Computed values

[SCAN] Ba-Pd-Zn compound BaPdZn₂ (No. 166): mean density of states in a window of roughly ±0.2 eV centred on EF = 0.532 states/eV per atom, mean magnitude of the group velocity on the Fermi surface = 5.364 10⁵ m/s
[HSE06] niobium boride (NbB₃) (No. 166): atomic volume = 10 Å³ per atom
[r2SCAN] hafnium nickel silicide (HfNiSi₄) (No. 166): atomic volume = 15 Å³ per atom
[BLYP] gallium niobium oxide (GaNbO₄) (No. 216): arithmetic mean of the Voigt and Reuss shear moduli = 16.59 GPa, polycrystalline Young's modulus (Hill) = 46.61 GPa, C11 = 95.08 GPa, C12 = 74.40 GPa, C44 = 22.78 GPa